We ran r²SCAN+rVV10 on an adsorbed indium cluster of 2 atoms on clean TiC(100) (minimum-energy surface-parallel geometry) and found that its d_min(In-In) in the cluster is 3.22 Å, its nearest-neighbour distance to surface C is 2.35 Å, its qB(cluster) is 0.65 e, its Hirshfeld-partitioned net spin moment on the supported cluster is 0.0 μB and its adhesion energy from a single-point free-cluster reference at the supported geometry (positive if bound) is 3.30 eV. We ran HSE06 on an As dopant on a Ga site (As_Ga) in beta-Ga2O3 (on Ga bonded to 6 O at 2.00 Å on average, magnetization 1 μB per cell at charge +1 and 0 μB per cell at charge 0, not the lowest-energy form at charge +1) (remark: one charge is never the lowest (negative U); the host also self-traps holes; such values missed their lab check) and found that its free-to-bound emission linewidth at 0 K (hole capture in charge state 0) is 0.55 eV. When the reaction SiH2(NEt2)2 → SiH2(NEt2)* + NEt2* (dissociative adsorption) on clean α-quartz SiO2(0001) terminated with Si–O–Si bridges (1.44 nm² surface cell) is calculated with r²SCAN+rVV10 (remark: this method missed its lab check on barriers; another bond may react more easily; may be largely strain; the saddle may be that of another motion), the Ea (reverse) is 0.01 eV. We ran rev-vdW-DF2 on Ir(cyclo[C(CH2)CHCHCHCH])(cod) adsorbed on Ir(100) (cod: 1,5-cyclooctadiene) (remark: an adsorbate's ring lies on the surface, and has nearly left its metal) and found that its minimum Ir-Ir bond length between adsorbate and surface is 2.65 Å, its nearest surface Ir distance from adsorbate C is 2.12 Å, its nearest surface Ir distance from adsorbate H is 1.91 Å, its longest Ir–C bond in the adsorbed species is 2.21 Å, its r_max(C–C), adsorbate-internal bonds is 1.54 Å and its length of the C–H bond in the adsorbed state is 1.20 Å. We ran r²SCAN+rVV10 on zinc blende ZnO with Li on 16.7% of the cation sites and In on 16.7% of the cation sites (stress-free, one quasi-random Zn32Li8In8O48 cell) and found that its Bader charge of Zn (average) is 1.27 e, its Bader charge of In (average) is 1.81 e, its Bader charge of Li (average) is 0.89 e and its Bader charge of O (average) is -1.30 e. When a Ca dopant on a Ga site neighboring a F dopant on a N site (Ca_Ga–F_N) in GaN (charge 0, spin 1/2, about C1 symmetry, nucleus: N with 4 Ga at 1.95 to 1.96 Å, 1.96 Å from the atom with the most spin) is calculated with HSE06 (remark: this charge is never the stable one), the ¹⁴N A-tensor eigenvalue of smallest magnitude is 16.7 MHz, the ¹⁴N principal hyperfine coupling constant (middle by magnitude) is 16.7 MHz, the principal ¹⁴N hyperfine coupling constant of largest magnitude is 23.2 MHz and the core polarisation term of the ¹⁴N isotropic HFCC is -1.74 MHz. When As substituting for Si at the coincidence interface of tetragonal MoSi2(110) with N-terminated wurtzite AlN(000-1) (most open Si site, solute density 1/0.71 nm⁻², coincidence cell 4:9, twist 0.1°, ε(AlN) = -2.8%, -3.1%) is calculated with r²SCAN (remark: not checked against measurements; an idealized interface, with no sites tried inside the AlN), the solute segregation energy, referenced to a substitutional site in bulk MoSi2 (negative values favour segregation) is -0.46 eV. We ran HSE06 on a W dopant on a Hf site neighboring an O monovacancy (W_Hf–V_O) in monoclinic HfO2 (charge -2, spin 1, on the O site with 3 Hf at a mean 2.08 Å, about C1 symmetry, nucleus: O with 3 Hf at 2.05 to 2.12 Å, 3.31 Å from the atom with the most spin) (remark: the ground state is unsure) and found that its integrated p spin density inside the atomic PAW sphere is 0.012 electrons.